Computed values

crystal & symmetry & system & expt. & functional & result \\
\hline
orthorhombic InBiBa$_{2}$S$_{5}$ & Cmc2$_{1}$ & - & - & r2SCAN+rVV10 & calculated smallest direct gap 2.219 eV \\
monoclinic SbGa$_{3}$Se$_{4}$Te$_{2}$ & Cm & - & - & LDA & calculated smallest direct gap 0.857 eV \\
tetragonal NbK$_{2}$O$_{3}$F & I4mm & - & - & DSH & calculated smallest direct gap 5.792 eV \\
bismuthinite (Bi2S3) & Pnma & - & Bi2S3 (Pnma): smallest direct gap 1.7 eV (electrodeposited film) & r2SCAN+D3(BJ) & calculated smallest direct gap 1.688 eV \\
monoclinic Au$_{2}$ThRb$_{2}$S$_{4}$ & C2/m & - & - & r²SCAN & calculated smallest direct gap 1.219 eV \\
Ga4NPAs2 & I-4 & - & - & PBEsol & calculated smallest direct gap 0.416 eV \\
tetragonal Ta$_{2}$BaO$_{6}$ & P4/mmm & - & Ta2BaO6 (tetragonal, P4/mbm): band gap 3.8 eV & HSEsol & calculated smallest direct gap 3.845 eV \\
monoclinic ordered CuBS$_{1.5}$Se$_{0.5}$ & C2 & (001) plane strained biaxially by -1% & - & DD-RSH-CAM & calculated smallest direct gap 2.880 eV \\
rhombohedral SnSrF$_{6}$ & R-3 & - & - & HSE06 & calculated smallest direct gap 8.095 eV; shear modulus (Hill average) 18.87 GPa; Young's modulus (Hill average) 49.70 GPa; elastic constant C11 71.08 GPa; elastic constant C12 22.97 GPa; elastic constant C13 40.98 GPa \\
rhombohedral RbLuO$_{2}$ & R-3m & - & - & DD-RSH-CAM & calculated smallest direct gap 3.284 eV \\
Tl2MgGeS4 & I-42m & - & - & LDA & calculated smallest direct gap 0.419 eV \\
orthorhombic Cs$_{2}$H$_{2}$FCl$_{3}$ & Fmm2 & ε = +2.4% along [100], all other strain components zero & - & HSE06 & calculated smallest direct gap 6.043 eV \\